Simulation summary

crystal & symmetry & case & functional & remark & result \\
\hline
gas-phase dissociative electron attachment e⁻ + ZnH(tBu) → ZnH + tBu⁻ & - & - & PBE0-D3(BJ)//ωB97X-D3(BJ) & not checked against measurements & reaction threshold energy from thermochemistry at 0 K 2.58 eV \\
HfZrO4 & Pc & Mg on Hf's site, polar orthorhombic phase, Hf and Zr in alternate (001) planes, charge -2 & r2SCAN meta-GGA & such values missed their lab check, which had only other elements; the frozen core may make Hf's shifts 10 to 20% too large & Hf 4f binding energy shift relative to defect-free bulk in the initial-state approximation (single atom 3.5 Å from the defect centre) -0.34 eV; Hf 4f binding energy shift relative to defect-free bulk in the initial-state approximation (single atom 3.6 Å from the defect centre) -0.43 eV \\